Calculated properties

detailed balance with unit sticking on rev-vdW-DF2 predicts that Si/Ti-terminated Ti5Si3(0001) with adsorbed SiI4 (remark: this method missed its lab check on binding energies; the program warned about an electronic state; some starts fell apart, so it may be short-lived) has a log10 of the thermal desorption rate constant k_des in s⁻¹ at 200 °C of -7.2, a log10 of the thermal desorption rate constant k_des in s⁻¹ at 300 °C of -3.1 and a log10 of the thermal desorption rate constant k_des in s⁻¹ at 400 °C of -0.2.

detailed balance with unit sticking on rev-vdW-DF2 predicts that CH3I(ads) on HfSi(210) (Si-term., b < c < a) (remark: this method missed its lab check on binding energies) has a log10 of the thermal desorption rate constant k_des in s⁻¹ at 200 °C of 5.3, a log10 of the thermal desorption rate constant k_des in s⁻¹ at 300 °C of 7.0 and a log10 of the thermal desorption rate constant k_des in s⁻¹ at 400 °C of 8.1.